SOGGA11 gives a Sb-for-As substitution (site 1 of 2) in As$_2$GaIn$_6$P$_5$ [Cm] (on 1 of 6 sublattice sites) (remark: doubtful: it includes the strain energy of another functional's geometry) a substitution energy of 0.71 eV.